{"compound": "monoclinic HfO2(010) between TiN(001) electrodes", "system": "O atom (bonded to 1 Mg at 1.92 Å, 1 Hf at 1.95 Å and 1 Ti at 1.96 Å; bonded to the added Mg; 2.0 Å into the monoclinic HfO2(010) from the electrode's outer plane) at Mg on Hf's site (3.2 Å into the monoclinic HfO2(010) from the electrode's outer plane) in a stack", "method": "r2SCAN ΔSCF", "remark": "atoms' shifts narrowly missed their lab check; one small model of the interface; the stack has a lower, rebuilt form", "change in the same atom's O 1s binding energy on introducing the defect [eV]": -0.78}
{"compound": "GaP (F-43m) with Al on 3.12% of the Ga sites (7.7×10²⁰ cm⁻³)", "system": "periodic array of neutral dopants, at the undoped r2SCAN lattice", "method": "DFT (r2SCAN)", "remark": "not checked against measurements", "mean linear eigenstrain of the cell [%]": 0.014, "(Δa/a)/N_dopant [Å3]": 0.19, "theoretical strain-induced band-gap shift (dopant lattice strain only) [eV]": 0.001}
{"compound": "a-SiC:H with 42 at.% H (modeled as Si40C44H60)", "system": "reaction Si-CH3 + HBr → Si-Br + CH4 of one molecule with one Si-CH3 bond, avg. over 3 typical bond sites", "method": "r2SCAN+rVV10", "remark": "barely checked against measurements; the glass is a bond-switching model; probably about 0.2 eV too low, to judge by coupled cluster on molecules", "energy of the activated complex relative to the free gas and the bare glass [eV]": 1.53, "activation barrier ΔE‡ referenced to the molecule's most stable precursor state at the bond [eV]": 1.42}
{"compound": "GaAs", "space_group": "F-43m", "system": "interstitial Be at the Ga core of the 30° Shockley partial, Burgers vector 1/6⟨112⟩, line along ⟨110⟩, glide plane (111), core structure: glide set, with its core atoms paired along the line, one defect per 16.0 Å of line", "method": "DFT (r2SCAN)", "remark": "this method missed its lab check in Si; the core shifts or is rebuilt, so it depends on the defects' spacing; includes the potential of a charged line, which depends on the cell", "E_b to the dislocation (q = +2, E_b > 0 attractive) [eV]": 1.41}
{"compound": "amorphous In-Ga-Zn oxide (In:Ga:Zn = 1:1:4)", "system": "O atom (bonded to 1 Ga and 3 Zn; 3.88 Å from the defect) at interstitial H (charge -1; as a hydroxyl; nearest metals Zn at 2.4 Å, Ga at 2.6 Å, Zn at 2.6 Å, Ga at 2.7 Å and Zn at 2.8 Å)", "method": "LAK on r2SCAN geometries", "remark": "such values missed their lab check; a learned potential made the glass; the structure isn't a minimum in HSE06; it may ionize in a larger cell; metals trap two of the electrons, and in HSE06 such forms are almost never as stable as charge +1; includes a lasting rearrangement of the glass", "oxygen-17 quadrupolar coupling C_Q [MHz]": -2.20}
{"compound": "H/Ge(100)-(2×1) at 1 ML coverage (one H on each dimerized Ge)", "system": "band of the rock of CH3 bonded to N (mixed with the antisymmetric N-C stretch of CH3 bonded to N; the 3rd highest in wavenumber of 3 such; one mode per cell) at the reacting site after the step Ge-H* + SiMe3(NMe2) → Ge-NMe2* + SiHMe3, 1.3 nm² supercell", "method": "rev-vdW-DF2", "remark": "not checked against measurements; the product may have lower forms", "out-of-plane IR intensity per cell [km/mol]": 0.4}
{"compound": "α-quartz SiO2(10-10) with 7.6 vicinal silanols per nm² and adsorbed CH4", "system": "molecular adsorption, coverage 0.76 nm⁻²", "method": "r2SCAN+rVV10", "minimum nonbonded C(ads)···H(surf) distance [Å]": 2.86, "largest adsorption-induced change in C-H bond length [Å]": 0.001}
{"compound": "otherwise clean (110)-oriented InP surface", "system": "reaction AsHC(CH3)3* → AsH* + H* + CH2C(CH3)2(g) (β-hydride elimination; the group's β H atom goes to a surface P atom that is bonded to its site) at two bonded surface atoms (In-AsHC(CH3)3 and P-H), surface cell area 1.47 nm²", "method": "r2SCAN+rVV10", "zero-point correction to the activation barrier [eV]": -0.24, "ZPE(separated products) − ZPE(initial state) [eV]": -0.16}
{"compound": "amorphous oxide of In and Ga in the atomic ratio 2:1", "system": "O atom (bonded to 3 In; to 3 In and 1 Ga without the defect; 2.27 Å from the defect) at an O vacancy (charge +2; the missing O was bonded to 4 In; nearest metals In at 2.1 Å, In at 2.2 Å, In at 2.4 Å, In at 2.7 Å and In at 3.2 Å)", "method": "DFT (r2SCAN)", "remark": "such values missed their lab check; a learned potential made the glass", "oxygen-17 quadrupolar coupling C_Q [MHz]": 3.38, "quadrupolar asymmetry parameter η_Q": 0.75}
{"compound": "an O vacancy holding one H in amorphous In-W oxide (In:W = 14:1)", "system": "mean over sites", "method": "HISS", "remark": "a learned potential made the glass; not checked against measurements; single trapped electrons weren't searched, and may be lower in hybrids; some of its traps are shallow in r2SCAN, and may ionise in a larger cell; leaves out sites that trap nothing; at some sites another trap is over 1 eV lower", "(+/−) transition level below the conduction band [eV]": -0.84, "depth of the ε(+1/-1) transition level below the CBM, after any downhill hop at each charge [eV]": -0.91}
{"compound": "reaction Ni(dmap)2* → Ni(dmap)* + dmap* on Al/Ni-terminated NiAl(110) precovered with 1.8 CH3CH(CH2)CH3 per nm²", "system": "1.64 nm² cell, dmap: 1-dimethylamino-2-propoxide", "method": "rev-vdW-DF2", "remark": "this method missed its lab check on clean surfaces' barriers; the path may rise further; only an estimate, as no saddle converged; DFT didn't follow the whole path", "forward barrier E_a,fwd, referenced to the adsorbed reactant [eV]": 0.27}
{"compound": "CCHCHCHCHC adsorbed on Pt(111)", "method": "optB88-vdW//rev-vdW-DF2", "remark": "the same calculation in rev-vdW-DF2 missed its lab check", "formation energy relative to CH4(g) and H2(g) [eV]": 6.10}
{"compound": "H interstitial close to the Ge(001)/SiO2 interface", "system": "2.4 Å into the amorphous SiO2 from interface 2, bonded to 1 O at charge +1, bonded to 1 H at charge -1, Fermi level at the VBM of Ge, against H2 molecules", "method": "HISS", "remark": "one site in one model; its depth differs with its charge; not checked against measurements", "formation energy of the +1 charge state [eV]": -0.26}
{"compound": "a free-standing (101) film of 6 cation layers cut from rutile (P42/mnm) GeO2", "system": "2×1 cell, with 5 HF taken up on each face per 46 Å² cell", "method": "r2SCAN+rVV10", "remark": "not checked against measurements", "E_surf (mean of both faces, relative to the crystal and free HF at 0 K) [J/m²]": -1.0, "E_rel (refs. bulk P42/mnm rutile and free HF, 0 K) [meV per cation]": -230.8, "E_ads per HF on the clean slab (negative if exothermic) [eV]": -1.748}
{"compound": "Zn2SnO4 (P4122) doped with 1.5×10^21 cm^-3 Ti on Zn sites (6.25% substitution)", "system": "periodic neutral impurity centers of point group 2, first coordination shell of 6 O, pristine r2SCAN lattice vectors, non-SOC calculation", "method": "TASK on r2SCAN geometries", "remark": "not checked against measurements", "⟨E⟩ − E_VBM of the lowest majority-spin Ti d conduction-band level [eV]": 3.37, "E_d,min − E_V for the lowest majority-spin Ti d level in the conduction band [eV]": 3.28, "top of the lowest titanium d level, majority spin, in the conduction band, above the valence band edge [eV]": 3.45, "degree of filling of the lowest majority-spin titanium d impurity level in the conduction band [%]": 100, "localisation on the Ti atom of the lowest majority-spin Ti d band in the conduction band [%]": 84}
{"compound": "low-density non-crystalline InGaZnO4 (mass density 5.53 g/cm³)", "system": "Zn atom (bonded to 4 O; to 5 O without the defect; 3.73 Å from the defect) at an O vacancy with one H 2.5 Å away (charge -1; as H on metal; the missing O was bonded to 4 In; the metals nearest to the vacant site are In at 1.9 Å, In at 2.0 Å, In at 2.5 Å, In at 2.7 Å and Ga at 3.6 Å)", "method": "DFT (r2SCAN)", "remark": "not checked against measurements; a learned potential made the glass; metals trap two of the electrons, and in HSE06 such forms are almost never as stable as charge +1; includes a lasting rearrangement of the glass; without the cell's charged background, about 0.2 eV higher per unit of positive charge; with the core hole its sign may differ", "initial-state Zn 1s core-level binding energy shift relative to the Zn average in the defect-free film [eV]": -0.41, "initial-state chemical shift of the Zn 1s XPS binding energy from the same atom's defect-free value [eV]": -0.02}
{"compound": "wurtzite ZnO(10-10) hydroxylated to 3.0 terminal and 3.0 bridging OH plus 3.0 adsorbed H2O per nm²", "system": "C atom (in C2H5Zn; bonded to 3 H and C) of the adsorbed product of the step O-H* + ZnEt2 → O-ZnEt* + C2H6, areal coverage of 0.75 per square nanometer", "method": "r2SCAN on r2SCAN+rVV10 geometries", "remark": "the product may have lower forms", "ground-state q_Bader(C) [e]": 0.02, "net Bader charge of the core-ionized carbon atom, core-hole charge included [e]": -1.08, "Bader electron gain ΔN of the adsorbate in response to core ionization (overestimates the transferred charge)": 0.13}
{"compound": "zinc-blende ZnSe", "space_group": "F-43m", "system": "interstitial Au, with the pure elements as reservoirs", "method": "r2SCAN with HSE06 band edges", "remark": "a lower state may be missing; not checked against measurements", "defect formation energy E^f for a mid-gap Fermi level [eV]": 2.09, "thermodynamically stable charge state at E_F = E_VBM + E_g/2 [e]": 1}
{"compound": "non-crystalline In–Ga–Zn oxide with [In]:[Ga]:[Zn] = 2:1:3", "system": "O atom (bonded to 1 Ga and 3 Zn at 1.86 to 2.09 Å), defect-free, melt-quenched sample 4", "method": "DFT (r2SCAN)", "remark": "such values missed their lab check; a learned potential made the glass", "oxygen-17 quadrupolar coupling C_Q [MHz]": -1.94, "quadrupolar asymmetry parameter η_Q": 0.13}
{"compound": "F interstitial at the Σ11 (113)/[1-10] symmetric tilt GB in CoSi2 (fluorite structure)", "system": "Γ = 1/0.94 atoms/nm²", "method": "DFT (r2SCAN)", "remark": "not checked against measurements; it's nearly two separate defects in one place; on the faces it's nearly two separate defects; the host has moments that may be an artifact; the fracture surfaces are metastable", "Rice-Wang strengthening energy per solute atom (positive = strengthening, negative = embrittling), solute in its most stable site on either fracture surface [eV]": -1.89, "segregation-induced change in ideal work of fracture per unit area, solute at its most stable site on either fracture surface [J/m²]": -0.32, "free-surface segregation energy from its most stable form, which pushes one Co off its site into an interstice, in bulk CoSi2 (negative if bound) (solute at its most stable site on either fracture surface) [eV]": -3.65}
{"compound": "amorphous oxide of In and Zn in the atomic ratio 1:5", "system": "O atom (bonded to 4 Zn; 3.02 Å from the defect) at an O vacancy (charge 0; the missing O was bonded to 1 In and 3 Zn; nearest metals Zn at 1.7 Å, Zn at 1.9 Å, Zn at 2.0 Å, In at 2.6 Å and Zn at 3.1 Å)", "method": "DFT (r2SCAN)", "remark": "not checked against measurements; a learned potential made the glass; it may ionize in a larger cell; with the core hole its sign may differ", "initial-state O 1s core-level binding energy shift relative to the O average in the defect-free film [eV]": -0.10, "initial-state chemical shift of the O 1s XPS binding energy from the same atom's defect-free value [eV]": -0.07}
{"compound": "polar Pca2₁ Hf0.5Zr0.5O2 with cation-site fractions of 3.12% Ca and 6.25% Ta", "system": "zero pressure, one Zr15Hf14Ta2CaO64 SQS", "method": "hybrid DFT (HSE06)", "remark": "not checked against measurements", "bulk modulus K (VRH) [GPa]": 208, "G_VRH [GPa]": 111}
{"compound": "non-crystalline In–Ga–Zn oxide with [In]:[Ga]:[Zn] = 1:1:2", "system": "O atom (bonded to 1 In and 2 Ga; 2.94 Å from the defect) at an O vacancy holding two H (charge +2; as one H on metal and a hydroxyl; the missing O was bonded to 1 Ga and 2 Zn; nearest metals Ga at 1.9 Å, Zn at 2.0 Å, Zn at 2.5 Å, Ga at 3.3 Å and Zn at 3.4 Å)", "method": "DFT (r2SCAN)", "remark": "not checked against measurements; a learned potential made the glass; without the cell's charged background, about 0.2 eV higher per unit of positive charge; with the core hole its sign may differ", "initial-state O 1s core-level binding energy shift relative to the O average in the defect-free film [eV]": 0.71, "initial-state chemical shift of the O 1s XPS binding energy from the same atom's defect-free value [eV]": 0.20}
{"compound": "amorphous GeS2", "system": "one Kr atom, at one cell's lowest site, centred 3.19 Å from the nearest atom of the undisturbed glass, closest contact Kr to Ge 3.41 Å, at rest", "method": "r2SCAN+rVV10", "remark": "a learned potential made the glass", "rigid-host harmonic ω_max of the guest [1/cm]": 70, "2nd highest harmonic frequency of the guest (host atoms fixed) [1/cm]": 50, "3rd highest harmonic vibrational wavenumber of the guest in the rigid glass [1/cm]": 40}